We ran LAK on InGa3Se4 in P3m1 and found that its calculated VBM–CBM gap is 1.5 eV.